crystal & space group & system & method & remark & result \\
\hline
alpha-alumina & No. 167 & zirconium-chlorine pair (Zr$_{Al}$–Cl$_{O}$), Q = 0, S = 1, ~C1 & r2SCAN on HSE06 geometries & the ground state is unsure & spin population summed over all Al atoms 0.10 electrons; spin population summed over all Cl atoms 0.14 electrons; spin population summed over all O atoms 0.50 electrons; spin population summed over all Zr atoms 1.27 electrons \\
wurtzite aluminum nitride & - & zinc-beryllium pair (Zn$_{Al}$–Be$_{Al}$), q = -1, S = 1/2, approximate Cs symmetry & PBEsol on HSE06 geometries & - & spin population summed over all Al atoms 0.03 electrons; spin population summed over all Be atoms 0.00 electrons; spin population summed over all N atoms 0.91 electrons; spin population summed over all Zn atoms 0.06 electrons \\